Calculations on Y on Ti's site in tetragonal BaTiO3 (P4mm) with HSE06 (remark: the perfect host is probably unstable at 0 K; not checked against measurements) yield a most positive thermodynamically stable charge state of 1 e. Calculations on the L10 TiAl(101) / 2.9 O atoms per nm² / L10 TiAl(101) junction (aligned leads with parallel close-packed rows, layers given bottom to top) with LDA + Landauer transport (remark: the same calculation in r2SCAN missed its lab check on sharp joins of pure metals; an idealized interface; its magnetic state is unsure) yield a specific resistance of the spin-up channel of 3.37 fΩ m² and a spin-down RA product of 3.37 fΩ m².